DFT results

When monoclinic MgCu2In2S5 (space group Cm) is calculated with r2SCAN, the formation energy is -0.84 eV/atom.